Simulation summary

rhombohedral Ti2PbBaO6 [No. 160] by PET-OMat-S+D3(BJ) (machine-learned potential) (remark: doubtful: the cell and its end members may not have kept one structure) → mixing energy relative to BaTiO3 and PbTiO3 in the R3m structure 0.808 meV per atom
Ba2PbTi3O9 [P3m1] by HSE03 (remark: doubtful: it includes the strain energy of another functional's geometry) → mixing energy relative to BaTiO3 and PbTiO3 in the R3m structure 3.245 meV per atom
trigonal Ti3Pb2BaO9 [No. 156] by DFT-HSE06 (remark: doubtful: it includes the strain energy of another functional's geometry) → mixing energy relative to BaTiO3 and PbTiO3 in the R3m structure 4.750 meV per atom